Crystal; Case; Functional; Remark; Result
GB diffusion of Ti in the Σ5 (310)[001] symmetric tilt GB of fcc Ir; -; RPBE; the same calculation in r2SCAN missed its lab check; "energy of the substitutional Ti above the most stable state of Ti there 0.00 eV; energy of the pair of substitutional Ti and a vacancy on Ir sites above the most stable state of Ti there 1.26 eV; energy of the Ti interstitial or interstitialcy above the most stable state of Ti there 1.35 eV"
Ti diffusion along the coincidence interface of Mo(110) with β-Si3N4(0001); matched at 15:2 surface cells, rotated by 19.5°, Si3N4 strained by 3.6% and 1.5%; RPBE; "the same calculation in r2SCAN missed its lab check; an idealized interface"; "energy of the substitutional Ti above the most stable state of Ti there 0.00 eV; energy of the pair of substitutional Ti and a vacancy on Mo sites above the most stable state of Ti there 0.64 eV; energy of the Ti interstitial or interstitialcy above the most stable state of Ti there 0.61 eV"